Calculated properties

GW (G0W0@PBE) run on rock-salt BaTe (space group Fm-3m), -0.75% uniaxial strain along [001] finished: theoretical energy gap = 2.44 eV
GW (G0W0@PBE) run on c-boron nitride, (001)-plane biaxial strain: +0.5% finished: theoretical energy gap = 5.93 eV; vs observed: unstrained BN (zincblende, F-43m): band gap 6.4 eV (300 K)
DFT-PBE run on zinc blende indium phosphide (space group F-43m), under 6 GPa finished: theoretical energy gap = 1.08 eV; vs observed: InP (zincblende, F-43m) at ambient pressure: band gap 1.34 eV (300 K, direct)
LAK run on B2 rhodium aluminide (space group Pm-3m) finished: theoretical energy gap = 0.00 eV